| formula | case | functional | Wiberg bond order from Zr to the ligand's phosphoryl O | lowest Zr–hydroxide bond order (Wiberg) | largest Zr–hydroxide Wiberg bond order | smallest WBI between Zr and a coordinated water molecule | Zr–H₂O Wiberg bond order (highest value) |
|---|---|---|---|---|---|---|---|
| [Zr(HPO₄)(OH)₃(H₂O)₂]⁻ dissolved in water | distorted octahedral, singlet, ligand bound by 1 phosphoryl O, protonated at phosphoryl O; ligand, in any protonation state: phosphate | ωB97M-V/SMD//B3LYP-D4 with no outer waters | 0.57 | 0.81 | 0.85 | 0.28 | 0.29 |